Simulation summary

We ran PBEsol on HSE06 geometries on a Mg–F defect pair (Mg_Ga–F_O) in beta-Ga2O3 (charge +1, spin 1/2, on the O site with 3 Ga at a mean 1.91 Å and the Ga site with 6 O at a mean 2.00 Å, about C1 symmetry, nucleus: Ga with 6 O at 1.93 to 2.11 Å, 2.11 Å from the atom with the most spin) (remark: the isotropic part lacks core polarization) and found that its ⁶⁹Ga isotropic hyperfine coupling is -39.8 MHz and its b(⁶⁹Ga) (axial hf term, A∥ = a + 2b) is -0.45 MHz.

We ran DD-PBE0 on HSE06 geometries on an O–Li defect pair (O_N–Li_Ga) in wurtzite GaN (charge +1, spin 1, about C1 symmetry, nucleus: Ga with 4 N at 1.93 to 1.95 Å, 1.95 Å from the atom with the most spin, the 3rd highest in isotropic coupling's size of 3 such) (remark: the isotropic part lacks core polarization) and found that its ⁶⁹Ga isotropic hyperfine coupling is -48.5 MHz and its b(⁶⁹Ga) (axial hf term, A∥ = a + 2b) is 1.13 MHz.